Computed values

Calculations on the (100) surface of PrRu2P2 in I4/mmm (8.1 Å film) with PBEsol yield an average nearest-neighbor distance of 2.415 angstrom, a film thickness measured between the outermost atomic centers of 6.782 angstrom and a minimum nearest-neighbour distance of 2.266 angstrom.
With r2SCAN, we obtain for a (11-20)-oriented surface of AuCaAs in P-6m2 (6.5 Å thick) an average nearest-neighbor distance of 2.673 angstrom, a film thickness measured between the outermost atomic centers of 4.835 angstrom and a minimum nearest-neighbour distance of 2.497 angstrom.
Calculations on the (010) surface of WAs2 in Cmc21 (17.6 Å film) with r2SCAN yield an average nearest-neighbor distance of 2.481 angstrom, a film thickness measured between the outermost atomic centers of 16.65 angstrom and a minimum nearest-neighbour distance of 2.383 angstrom.
With HSE06, we obtain for a (100)-oriented surface of TaZrScO6 in P42nm (9.6 Å thick) an average nearest-neighbor distance of 1.951 angstrom, a film thickness measured between the outermost atomic centers of 9.244 angstrom and a minimum nearest-neighbour distance of 1.852 angstrom.
With r2SCAN, we obtain for a (010)-oriented surface of Ga8Cu3Pd2 in Cmmm (6.1 Å thick) an average nearest-neighbor distance of 2.498 angstrom, a film thickness measured between the outermost atomic centers of 5.421 angstrom and a minimum nearest-neighbour distance of 2.444 angstrom.
Calculations on a (010)-oriented surface of Zn2Fr2Te3 in C2/m (6.7 Å thick) with HSE06 yield an average nearest-neighbor distance of 2.900 angstrom, a film thickness measured between the outermost atomic centers of 5.443 angstrom and a minimum nearest-neighbour distance of 2.550 angstrom.
Calculations on a (110)-oriented surface of NiRh2Cs2S4 in Fmmm (5.1 Å thick) with PBEsol yield an average nearest-neighbor distance of 2.452 angstrom, a film thickness measured between the outermost atomic centers of 5.402 angstrom and a minimum nearest-neighbour distance of 2.164 angstrom.
With HSE06, we obtain for a (010)-oriented surface of CdPb2S2Se in P1 (4.2 Å thick) an average nearest-neighbor distance of 2.655 angstrom, a film thickness measured between the outermost atomic centers of 3.715 angstrom and a minimum nearest-neighbour distance of 2.538 angstrom.
With PBEsol, we obtain for a (10-11)-oriented surface of SnLiAs in R-3m (10.8 Å thick) an average nearest-neighbor distance of 2.644 angstrom, a film thickness measured between the outermost atomic centers of 9.245 angstrom and a minimum nearest-neighbour distance of 2.580 angstrom.
With r2SCAN, we obtain for a (101)-oriented surface of Bi2NiZr4 in I4/mcm (11.5 Å thick) an average nearest-neighbor distance of 2.729 angstrom, a film thickness measured between the outermost atomic centers of 10.52 angstrom and a minimum nearest-neighbour distance of 2.472 angstrom.
Calculations on the (11-20) surface of TiNb2Ru3 in P-3m1 (4.4 Å film) with r2SCAN yield an average nearest-neighbor distance of 2.551 angstrom, a film thickness measured between the outermost atomic centers of 2.205 angstrom and a minimum nearest-neighbour distance of 2.547 angstrom.
With HSE06, we obtain for a (010)-oriented surface of Cu2Cs2SSe in Amm2 (8.0 Å thick) an average nearest-neighbor distance of 2.569 angstrom, a film thickness measured between the outermost atomic centers of 5.671 angstrom and a minimum nearest-neighbour distance of 2.159 angstrom.